{"formula": "hexagonal lanthanum(III) oxide", "case": "V_La–Hf_La, charge -1, spin 1/2, about C1 symmetry, nucleus: La with 7 O at 2.32 to 2.89 Å, 2.65 Å from the atom with the most spin", "xc": "HSE06", "remark": "this charge is never the stable one; not fully relaxed; the isotropic part lacks core polarization", "isotropic HFCC for lanthanum-139 [MHz]": -10.3, "¹³⁹La dipolar hyperfine term A_dip (A∥ = A_iso + 2A_dip) [MHz]": 1.27}